DFT results

formula	space group	case	theory	result
CdZn3S2Se2	P3m1	+2.4% [1-100] uniaxial strain	SevenNet-0+D3(BJ) (machine-learned potential)	strain energy E_s 2.270 meV atom⁻¹; longitudinal stress in uniaxial tension (+) or compression (−) 1.357 GPa
aluminum phosphate	I-4	-	revPBE	effective mass of electrons 0.57 m_0